Calculated properties

| Compound | Symmetry | Functional | Formation energy [eV per atom] |
|---|---|---|---|
| rhombohedral calcium hexafluoroplatinate(IV) | R-3, rhombohedral | r2SCAN0 | -2.7 |
| monoclinic CuTi$_2$O$_5$ | C2/c, monoclinic | HSE06 hybrid DFT | -2.5 |